When VTl2F4 [I4/mmm] (-1% biaxial strain in the (110) plane) is calculated with DFT (PBEsol), the volume is 16.5 Å³/atom.

When Cs3SF [Pm-3m] (on the lattice of Rb3SF) is calculated with DSH (remark: doubtful: the result may have an error that comes from the set-up or the analysis), the onset of strong absorption (10 per μm) is 4.809 eV, the reflectance at 589 nm is 9.584 %, the refractive index at 589 nm is 1.897, the refractive index at 193 nm is 2.134 and the extinction coefficient at 193 nm is 1.101.

We ran DFT (PBEsol) on CsAg2P [I41/amd] and found that its volume is 35.6 Å³/atom.

When fcc iridium [Fm-3m] (+3% biaxial strain in the (110) plane, other dimensions held) is calculated with DFT (PBEsol), the density of states within about 0.2 eV of the Fermi level is 1.007 states/eV per atom, the mean Fermi velocity is 7.255 10⁵ m/s, the energy relative to the unstrained cell is 67.84 meV/atom and the mean in-plane stress, positive in tension is 23.62 GPa.